First-principles data

DFT-PBEsol gives the neutral calcium vacancy (V_Ca) (next to 4 Ca and 11 Ga) in Ca3Ga5 (P2_1/m, no. 11) (32-atom cell, Ga-rich growth conditions) an E_f of 1.04 eV. DFT-PBEsol gives a neutral tantalum-on-iron antisite defect (Ta_Fe) in Ta3Fe (Pm-3n, no. 223) (calculated in a cell of 32 atoms) an average DOS within approximately ±0.4 eV of the Fermi level of 0.797 states/eV per atom. DFT (r2SCAN) predicts that BiCo2F9 (P321, no. 150) (remark: not the ground state) has a max. atomic spin moment ms of 3.198 μB. hybrid DFT (HSE06) predicts that Ca8Pt5Au (I-4) has an average DOS within approximately ±0.4 eV of the Fermi level of 0.337 states/eV per atom. DFT (r2SCAN) gives YMn4Si2 (Cmmm) an a-axis lattice constant of 3.863 Å, a lattice parameter b of 12.91 Å, a c-axis lattice parameter of 3.840 Å, a crystal density of 6.327 g/cm^3, a mean distance to the closest neighbouring atom of 2.412 Å and a minimum interatomic distance of 2.295 Å. DFT-PBEsol predicts that MgGaAlS3Se (Cm, no. 8) has a mean atomic volume of 22.6 Å³ per atom. DFT (r2SCAN) gives CrNiP(0 0 1) (Pnma, no. 62) (slab thickness = 6.7 Å) (remark: not the ground state) a calculated E_gap of 0.00 eV. hybrid DFT (HSE06) predicts that Mn2In3 (P4/m) (remark: not the ground state) has an E_form of 0.02 eV atom⁻¹. HSEsol gives a (100)-oriented film of Au2Ag3 (about 10 Å thick, with copper in place of the outermost silver) (remark: doubtful) an average DOS within approximately ±0.2 eV of the Fermi level of 0.223 states/eV per atom. DFT-PBEsol predicts that the (100) surface of MgLaY (I4mm) (5.6 Å film) has an E_vac − EF of 2.95 eV. DFT-PBEsol gives BeZn2CdSeTe3 (Cm) (remark: doubtful) a mean high-frequency relative permittivity of 8.267 and a long-wavelength index of refraction (isotropic average) of 2.875. DFT-PBEsol gives lutetium replacing yttrium (Lu_Y) in CaYIr4 (F-43m, no. 216) (1 out of 4) an average DOS within approximately ±0.4 eV of the Fermi level of 0.788 states/eV per atom. OFR2 predicts that nickel replacing magnesium (Ni_Mg) in AlB2-type magnesium diboride (P6/mmm, no. 191) (1 out of 8) has an average DOS within approximately ±0.4 eV of the Fermi level of 0.232 states/eV per atom. DFT (r2SCAN) gives the (100) surface of TiPd3 (I4/mmm) (7.7 Å film) an average DOS within approximately ±0.2 eV of the Fermi level of 0.575 states/eV per atom. DFT (r2SCAN) gives antimony replacing beryllium (Sb_Be) in BeCN2 (I-42d, no. 122) (1 out of 12) a total spin magnetic moment of the cell of 1 μB and a max. atomic spin moment ms of 0.288 μB. DFT (r2SCAN) gives Cu substituting for Rh (next to 3 Cr and 9 Rh) in CrRh3 (P-6m2) (1 in 27) an average DOS within approximately ±0.4 eV of the Fermi level of 1.078 states/eV per atom. DFT (r2SCAN) gives La2FeMoCu2Al10 (C2, no. 5) (remark: doubtful: it includes the strain energy of another functional's geometry) an E_form of -0.30 eV atom⁻¹. DFT (r2SCAN) predicts that magnesium replacing scandium (Mg_Sc) (12-fold site) in Sc5Pd4Si6 (C2/m, no. 12) (1 out of 10) has an a-axis lattice constant of 13.78 Å, a lattice parameter b of 9.449 Å, a c-axis lattice parameter of 3.990 Å, an average distance from the dopant site to its 12 nearest neighbors of 2.904 Å and a relative change in volume per atom of -0.136 %. DFT-PBEsol gives a neutral Zr vacancy (site 3 of 4) in HfZr5N3 (Cmmm) (36-atom cell) an average DOS within approximately ±0.4 eV of the Fermi level of 0.574 states/eV per atom. DFT (r2SCAN) predicts that beryllium replacing silicon (Be_Si) (site 2 of 2) in silica (SiO2) (P2_12_12_1, no. 19) (6.25% Be doping) has an a-axis lattice constant of 6.950 Å, a lattice parameter b of 6.966 Å, a c-axis lattice parameter of 7.165 Å, an average distance from the dopant site to its 4 nearest neighbors of 1.587 Å and a relative change in volume per atom of 0.798 %. r2SCAN+rVV10 gives In3AlAs4(11-20) (P3m1, no. 156) (slab thickness = 8.4 Å) a surface energy per unit area of 0.64 J/m^2. DFT (r2SCAN) predicts that V11Ir (C2/m, no. 12) has an a-axis lattice constant of 7.318 Å, a lattice parameter b of 12.55 Å and a c-axis lattice parameter of 4.234 Å. DFT (r2SCAN) predicts that La2Y4Sn3N2 (I-4m2, no. 119) has an average DOS within approximately ±0.4 eV of the Fermi level of 0.166 states/eV per atom and a ΔE_mix vs. I4/mmm La6Sn3N2 and I4/mmm Y6Sn3N2 of 52.35 meV per atom. DFT (LDA) gives a (0 0 1) slab of hafnium germanate (HfGeO4) (P2_12_12, no. 18) (slab thickness = 11.0 Å) (remark: doubtful: it includes the strain energy of another functional's geometry) a surface energy per unit area of 3.38 J/m^2. DFT (LDA) gives a (001) film of KNaZnSe2 (about 8 Å thick (on the ordered crystal's own axes), with Te for the outermost Se) an electron affinity (EA) of 3.17 eV. hybrid DFT (HSE06) gives RbMoTeO6(11-20) (P312, no. 149) (slab thickness = 10.7 Å) an ionization potential (IP) of 8.18 eV. DFT (r2SCAN) predicts that a (110)-oriented film of La5ScZn4 (about 8 Å thick, with cadmium in place of the outermost zinc) has an average DOS within approximately ±0.2 eV of the Fermi level of 1.069 states/eV per atom. optB88-vdW gives niobium replacing titanium (Nb_Ti) in Hf3TiAl8 (R3m, no. 160) (1 out of 4) (remark: doubtful: it includes the strain energy of another functional's geometry) a substitution energy of 0.21 eV. DFT-PBEsol gives magnesium replacing indium (Mg_In) in Ca5In (P4/mmm, no. 123) (1 out of 4) an average DOS within approximately ±0.4 eV of the Fermi level of 1.011 states/eV per atom. DFT (r2SCAN) predicts that the neutral phosphorus vacancy (V_P) (site 4 of 5) in In5GaP5As (Pmm2, no. 25) (calculated in a cell of 24 atoms) has an avg. 1NN radial relaxation around the defect (+ outward, − inward) of -0.098 Å and a maximum host-atom displacement of 0.674 Å. DFT (r2SCAN) predicts that CaScSb(1 0 0) (I4/mmm, no. 139) (slab thickness = 4.5 Å) has a mean distance to the closest neighbouring atom of 3.021 Å, a film thickness t from the outermost nuclear positions of 2.689 Å and a minimum interatomic distance of 2.929 Å. SG4 predicts that ZnSnBi2(1 1 0) (I-42d, no. 122) (slab thickness = 6.9 Å) has an average DOS within approximately ±0.2 eV of the Fermi level of 0.211 states/eV per atom.